HfPtSi<sub>2</sub> [#26]; GGA-PBE; heat of formation: -0.54 eV atom⁻¹
NiRuSi<sub>2</sub> [#31]; PET-OMat-S (machine-learned potential); bulk elastic modulus: 190 GPa